r2SCAN meta-GGA predicts that Al2 C3 Nb5 [R-3m, rhombohedral] has an unscreened plasma frequency of 3.30 eV, a √⟨v_F²⟩ of 4.43 ×10⁵ m/s, a product of electrical resistivity ρ and carrier mean free path λ of 22.8 ×10⁻¹⁶ Ω m², a lowest free-carrier plasma energy of 1.27 eV, a maximum Drude plasma frequency of 3.94 eV and a product of bulk resistivity and mean free path (ρ0λ) along the optimal axis of 16.2 ×10⁻¹⁶ Ω m².